## rutile GeO2 (space group P42/mnm)
rigid-ion Morse (force field) results
energy per atom referenced to the P3221 structure: -32.70 meV/atom